Simulation summary

With HSE06, we obtain for a near-interface interstitial H atom in the Al2O3-on-In0.5Ga0.5As(110) stack (6.0 Å into the amorphous Al2O3 from interface 2, the lower (110) face of In0.5Ga0.5As against Al2O3, bonded to 1 O at charge +1, bonded to 2 Al at charge -1) (remark: one site in one model; includes a wider rearrangement of the stack; its depth differs with its charge; this method missed its lab check) a transition level above valence band of In0.5Ga0.5As (+1/-1) of 0.16 eV, a transition level below conduction band of In0.5Ga0.5As (+1/-1) of 0.36 eV, a transition level above valence band of amorphous Al2O3 (+1/-1) of 3.75 eV and a transition level below conduction band of amorphous Al2O3 (+1/-1) of 1.69 eV.